{"compound": "Ni2Pd3", "space_group": "P4/mmm", "method": "PBEsol+DMFT at 600 K with a fixed double counting", "magnetic ions' share of the states at the poorer edge of the gap by DMFT, taken as 0 if there is no gap or a wide band sets it [%]": 0.00}